Simulation summary

Q: What does r2SCAN+rVV10 give for layered hexagonal AlN alloyed with Ca and Si (16.7% and 16.7% of the cation sublattice, respectively), flat layers imposed (in-plane lattice fixed to that of wurtzite (0001) at -1% biaxial strain, one Al32Ca8Si8N48 special quasirandom structure)?
A: The average QTAIM atomic charge of Al is 2.49 e, the average QTAIM atomic charge of Ca is 1.41 e, the average QTAIM atomic charge of Si is 3.12 e and the average QTAIM atomic charge of N is -2.42 e.